We ran finite-field PBEsol on those unreacted O-H bonds that were held in place (1 per cell) around the step O-H* + (O)2Hf(NEtMe)2* → (O)3Hf(NEtMe)* + HNEtMe (earlier: Hf(NEtMe)4 binds at O-H and loses NEtMe as HNEtMe, then the grafted group loses NEtMe as HNEtMe to another O-H) on amorphous SiO₂ surface with 4.1 OH groups per nm² (cell area 1.5 nm²) (remark: not checked against measurements; one small patch, and a learned potential made the glass; each bond is taken as a local mode) and found that its total IR intensity of their stretching modes before the reaction step (electric field normal to the surface) is 0.0 km/mol.
When hafnium-site barium complexed with hafnium-site tantalum in monoclinic hafnium oxide (No. 14) (charge -2, spin 1/2, about C1 symmetry, nucleus: Ba with 7 O at 2.36 to 2.59 Å, part of the defect, 3.35 Å from the atom with the most spin) is calculated with r2SCAN on HSE06 geometries (remark: the isotropic part lacks core polarization), the isotropic ¹³⁷Ba hyperfine coupling a is -3.45 MHz and the anisotropic ¹³⁷Ba hyperfine parameter b (A∥ = a + 2b) is 0.50 MHz.